Task: estimate the r2SCAN result for a defect pair of a F-on-O substitution and a H interstitial defect in m-hafnia (on the O site with 3 Hf neighbours at a mean 2.08 Å, net spin 1 μB at charge +1 and 0 μB at charge 0, in a metastable form at charge +1) (remark: one charge is never the lowest (negative U); one vibration describes it poorly; the host also self-traps holes; such barriers missed their lab check, and real ones can be far lower).
Answer: classical capture barrier from the configuration-coordinate curves (hole capture at charge 0) 0.00 eV and Marcus capture barrier (hole capture at charge 0) 0.02 eV